Simulation summary

We ran WC on AuAg2In (space group F222, no. 22) and found that its density of states within about 0.4 eV of the Fermi energy is 0.293 states/eV per atom.
When NaBiF4 (sodium bismuth fluoride) (space group I41/amd, no. 141) (on the lattice of AgBiF4) is calculated with HSE12s, the frequency of the lowest Γ-point optical mode (negative values denote imaginary frequencies) is -88.34 cm^-1.
When Hf2Sn3S10 (space group P-3m1, no. 164) is calculated with MACE-MPA-0+D3(BJ) (machine-learned potential), the frequency of the lowest Γ-point optical mode (negative values denote imaginary frequencies) is 15.81 cm^-1.
When BaSrPF (space group P4/nmm) is calculated with EV93, the average high-frequency dielectric constant is 5.668 and the long-wavelength index of refraction (isotropic average) is 2.381.
We ran HSE06 on LaScS2 (space group R3m, no. 160) (on the lattice of LaYS2) and found that its calculated band gap E_g is 0.00 eV.
When Sn7C (space group P-43m, no. 215) is calculated with PET-OMAD-S (machine-learned potential), the G_H is 18.09 GPa, the Young's modulus E in the Hill approximation is 48.70 GPa, the highest Gamma-point phonon wavenumber of the calculated cell is 431.4 cm^-1, the ΔH_mix from the Fd-3m end members C and Sn is 350.0 meV/atom, the ν (Hill average) is 0.346 and the empirical-model Hv is 2.731 GPa.
When K3BiF6 (space group R3, no. 146) is calculated with PBEsol, the total (electronic + ionic) dielectric constant is 6.2.
We ran HISS on RePd2 (space group Cmcm) and found that its volume is 14.3 Å³ per atom.
When Fe3CoNi2Zn2N2 (space group Fmmm) is calculated with PBEsol (remark: doubtful: the cell and its end members may not have kept one structure), the energy relative to the composition-weighted average of Fe2NiZnN and Co2NiZnN in their P4/mmm forms is 6.056 meV/atom.
We ran HSE06 on Cd3Hg2Se5 (space group I-4m2) and found that its calculated band gap E_g is 0.71 eV.
We ran LDA on Ni2Ge (dinickel germanide) (space group P63/mmc, no. 194) (+2% biaxial strain in the (0001) plane) and found that its volume is 11.5 Å³ per atom.
When HfZrB4 (space group P6/mmm, no. 191) (on the lattice of HfTaB4) is calculated with HSE06, the density of states within about 0.2 eV of the Fermi energy is 0.074 states/eV per atom.